## AuTe2Cl (010) surface in Cm, no. 8, 8.0 Å film
HSE06 results
computed E_gap: 0.57 eV

## KGaSe2 (001) surface in C2/c, no. 15, 10.7 Å film
HSE06 results
computed E_gap: 3.47 eV

## HgSe (mercury selenide) in Pmmn, no. 59
HSEsol results
computed E_gap: 0.30 eV
measured: HgSe (F-43m): band gap = 0.0 eV (zero-gap material)

## B2PAs (110) surface in I-42d, no. 122, 6.6 Å film
HSE06 results
computed E_gap: 1.31 eV

## Ta4Rh5 (100) surface in I4/mmm, no. 139, 12.6 Å film
HSE06 results
computed E_gap: 0.00 eV

## Al3GaP3Sb in Amm2
HSE06 results
computed E_gap: 1.01 eV

## ScCuSe2 (11-20) surface in P3m1, no. 156, 15.5 Å film
HSE06 results
computed E_gap: 1.82 eV

## Pt2AgB (110) surface in P2_1/m, no. 11, 12.5 Å film
HSE06 results
computed E_gap: 0.00 eV